hybrid DFT (HSE06) gives orthorhombic ordered Sc0.5Al0.5N in Pmc21 a net magnetic moment μ of 0.00 μB/atom.
r2SCAN+rVV10 gives tetragonal Ba2CdGe2O7 in P-421m a B0 of 77 GPa.
r2SCAN+rVV10 gives orthorhombic BaSm2O4 in Pnma a ρ of 7.25 g/cm³ and a signed distance to the hull of all other phases (positive above) of -39 meV per atom.
r2SCAN+rVV10 predicts that neutral Va(Zn) in monoclinic Mg2Ag5Zn5 in C2/m (Zn-rich conditions) has a defect formation energy of 0.52 eV.
DFT (r2SCAN) predicts that tetragonal CaPd5Ge2 in I4/mmm has a B0 of 117 GPa.
hybrid DFT (HSE06) predicts that cubic Cs2KSbBr6 in Fm-3m has a theoretical direct band gap of 3.59 eV and a theoretical band gap with SOC of 3.47 eV.
DFT (r2SCAN) predicts that orthorhombic SrNb6O16 in Amm2 has a mean atomic volume of 12.9 A^3/atom.
DFT (r2SCAN) predicts that monoclinic Y3Si3O10F in P21/c has a B0 of 130 GPa.
r2SCAN+rVV10 gives the (100) surface of Y5Ge2Sb2 in Cmce a workfunction of 4.18 eV.
r2SCAN+rVV10 predicts that monoclinic Ti6N5 in C2/m has a net magnetic moment μ of 0.00 μB/atom.
DFT (r2SCAN) predicts that Y3Sc2Ga3O12 in Ia-3d has a ρ of 5.18 g/cm³, a signed distance to the hull of all other phases (positive above) of -23 meV per atom and a cohesive energy (E_coh) of 6.41 eV/atom. Experiment gives Y3Sc2Ga3O12 (Ia-3d) a density of 5.2 g/cm³ (garnet, single crystal, undoped).
DFT (r2SCAN) gives the (211) surface of L12 Pd3Sn in Pm-3m a molecular H2O adsorption energy (DFT, r2SCAN) of -0.47 eV.
hybrid DFT (HSE06) predicts that triclinic Ag2HgSnTe2S2 in P1 has a theoretical bandgap of 0.77 eV.
r2SCAN+rVV10 gives tetragonal Ge2SiSe6 in I-42d a ρ of 4.50 g/cm³, a signed distance to the hull of all other phases (positive above) of -1 meV per atom and a cohesive energy (E_coh) of 3.61 eV/atom.
DD-RSH-CAM with spin-orbit coupling predicts that cubic BaSnO3 has a theoretical bandgap of 3.80 eV. Experimentally, BaSnO3 (Pm-3m) has a band gap of 3.1 eV (perovskite).
DFT (r2SCAN) gives trigonal Ti2VC3 in P-3m1 a theoretical bandgap of 0.00 eV.